First-principles data

Compound, Space group, Method, Remark, Result
LaNiAl, C2/m, DFT (r2SCAN), doubtful, direction-averaged Drude plasma frequency 3.016 eV
LaGa3Al2, P-3m1, DFT (r2SCAN), doubtful: two programs disagree under PBEsol, direction-averaged Drude plasma frequency 5.254 eV; Drude plasma energy ħω_p along the c axis 3.114 eV; c-axis resistivity scaling figure of merit (ρ0λ) 38.27 10⁻¹⁶ Ω m²